Computed values

When Cr<sub>Al</sub> in AlN (charge -1, spin 2, about C3v symmetry, nucleus: Al with 4 N at 1.88 to 1.90 Å, 5.36 Å from the atom with the most spin, mean of 6 alike) is calculated with PBEsol on HSE06 geometries, the ²⁷Al C<sub>Q</sub> is 1.91 MHz and the site spin magnetisation (Voronoi-cell integration) is 0.001 electrons.

When a Hf<sub>Al</sub>-H<sub>i</sub> pair in theta-Al<sub>2</sub>O<sub>3</sub> (charge -1, spin 1/2, on the Al site with 6 O at a mean 1.93 Å, about Cs symmetry, nucleus: Al with 4 O at 1.77 to 1.86 Å, 2.88 Å from the atom with the most spin) is calculated with DD-PBE0 on HSE06 geometries, the ²⁷Al C<sub>Q</sub> is -4.83 MHz and the site spin magnetisation (Voronoi-cell integration) is 0.199 electrons.